{"formula": "In4P3As", "sg": "R3m", "case": "(11-20)-oriented surface, thickness t = 6.3 Å", "xc": "PBEsol+D3(BJ)", "ionization energy [eV]": 5.13}
{"formula": "SnAt2", "case": "sheet", "xc": "r²SCAN+rVV10", "ionization energy [eV]": 5.60}
{"formula": "Sr2Ca2SbBiO", "sg": "I4mm", "case": "(100)-oriented surface, thickness t = 4.8 Å", "xc": "PBEsol", "ionization energy [eV]": 3.05}
{"formula": "InGaF6", "sg": "R-3", "case": "(11-20)-oriented surface, thickness t = 10.3 Å", "xc": "r²SCAN+D3(BJ)-ATM", "ionization energy [eV]": 10.11}
{"formula": "Cs2CaI4", "sg": "I4/mmm", "case": "(100)-oriented surface, thickness t = 9.1 Å", "xc": "r²SCAN", "ionization energy [eV]": 5.53}
{"formula": "Mo2S2SeTe", "sg": "C2/m", "case": "2D sheet, 3L", "xc": "TASK", "remark": "doubtful", "ionization energy [eV]": 4.60}
{"formula": "cubic CaZrF6", "case": "(001)-oriented surface, thickness t = 12.8 Å", "xc": "PBEsol", "ionization energy [eV]": 9.42}
{"formula": "Cd5Se4Te", "sg": "I-4", "case": "(100)-oriented surface, thickness t = 4.9 Å", "xc": "LDA", "ionization energy [eV]": 5.74}
{"formula": "In3GaTeSe3", "sg": "Pm", "case": "sheet, 2 layers", "xc": "r²SCAN+rVV10", "remark": "doubtful", "ionization energy [eV]": 5.41}
{"formula": "Pb4SnTe5", "sg": "Immm", "case": "(100)-oriented surface, thickness t = 9.1 Å", "xc": "LDA", "ionization energy [eV]": 4.78}
{"formula": "Mg2CdHgTe4", "sg": "P3m1", "case": "(11-20)-oriented surface, thickness t = 6.9 Å", "xc": "PBEsol", "ionization energy [eV]": 5.49}
{"formula": "Al5P4As", "sg": "Cm", "case": "(010)-oriented surface, thickness t = 5.8 Å", "xc": "r²SCAN+D4", "ionization energy [eV]": 5.73}